Calculations on an In atom (with a share of the trapped electrons; neighbours O at 2.16, 2.30, 2.33 and 2.42 Å; nearest metal Zn at 2.66 Å; 3.46 Å from the defect) at interstitial H (charge -1; as a hydroxyl; nearest metals Zn at 2.3 Å, Zn at 2.6 Å, Zn at 2.6 Å, In at 2.7 Å and Zn at 2.9 Å) in amorphous InGaZnO4 (cooled at 3 K/ps) with LAK ΔSCF on r²SCAN geometries (remark: not checked against measurements; a learned potential made the glass; metals trap two of the electrons, and in HSE06 such forms are almost never as stable as charge +1; includes a lasting rearrangement of the glass; without the cell's charged background, about 0.2 eV higher per unit of positive charge) yield a core-level In 3d binding-energy shift (relative to its element's mean in the defect-free film) of -0.06 eV.